Simulation summary

PBEsol+U run on UCs2I6 [P-3m1] finished: maximum spin magnetic moment on a single atom = 2.010 μ_B